First-principles data

NaAg₂HS₂ [P3m1], start: r²SCAN; G0W0@r2SCAN; lowest direct E_g^QP (G0W0 from r2SCAN) 1.47 eV; difference between the direct and fundamental band gaps (G0W0 from r2SCAN) 0.00 eV
YbPb [P4/mmm]; r2SCAN; crystal density 11.15 g/cm^3; signed distance to the hull of all other phases (positive above) -18 meV/atom; atomisation energy per atom 3.06 eV per atom; DOS(E_F) 0.65 per eV per atom
Zr₃Al₂C₄ [R3̄m]; r2SCAN+rVV10; volume 12.4 Å³/atom
Ti₂WMo₃Re₄ [R3̄m]; r2SCAN; crystal density 14.33 g/cm^3; signed distance to the hull of all other phases (positive above) 53 meV/atom; atomisation energy per atom 6.68 eV per atom; DOS(E_F) 0.40 per eV per atom